## FeBr3 [R-3, #148], 0.5 GPa
HSE06 results
calculated bandgap: 2.40 eV